formula & symmetry & method & remark & cell volume per atom [Å³ per atom] \\
\hline
GaAlLi$_2$I$_8$ & C2, monoclinic & DFT (PBEsol) & doubtful: it relaxed to a cell whose proportions differ from the given one's by over 8% & 39.0 \\